First-principles data

PET-OMAD-S+D3(BJ) (machine-learned potential) run on Ga4TeSeS2 (space group P3m1), under uniaxial strain of +2% in the [1-100] direction, other dimensions fixed finished: lowest optical-branch frequency at the BZ center (negative for an imaginary mode) = 22.83 cm^-1
DFT (r2SCAN) run on Heusler Ru2FeSi finished: average DOS within approximately ±0.2 eV of the Fermi level = 0.453 states/eV per atom, Fermi velocity averaged over the Fermi surface = 4.172 10⁵ m/s, spin polarization near the Fermi level = 74.51 %, largest atomic spin magnetic moment = 3.192 Bohr magnetons; vs measured: ordered moment 3.7 μB (Heusler, L21/B2, for Fe, 4.2 K)